Simulation summary

| Formula | Method | Remark | Band offset VBM(film) − VBM(substrate) [eV] | Band offset CBM(film) − CBM(substrate) [eV] |
|---|---|---|---|---|
| I-42m Cu2HgGeS4(110) on F-43m InSb(110) | r2SCAN+rVV10 with HSE06 band edges | - | -0.64 | 0.35 |
| AlInAs₂ (001) [zincblende (100)]/indium arsenide (100), lattice match 4 | r2SCAN+rVV10 with dielectric-dependent hybrid r2SCAN band edges | not checked against measurements | -0.27 | 1.03 |
| gadolinium titanate (110)/barium magnesium niobate (112̄0) | r2SCAN+rVV10 with HSE06 band edges | 4f levels left out | 0.03 | 0.27 |
| dicalcium stannide (100)/tin dioxide (100) | r2SCAN+rVV10 with HSE06 band edges | - | 3.85 | 1.38 |